Computed values

compound & system & theory & remark & ⟨B–X–B⟩ angle (B = octahedral cation, X = bridging anion) [°] & maximum angular distortion of the unit cell from 90° [°] \\
\hline
perovskite-type CaTiO$_3$ co-doped on the Ca sublattice with 1 Bi and 1 Na per 8 formula units & lowest-energy configuration found, zero stress, space group Pm, pseudocubic axes with a ≤ b ≤ c & r2SCAN+rVV10 & not checked against measurements; the perovskite cell's tilts and polarity may come from its cation order & 154.3 & 1.0 \\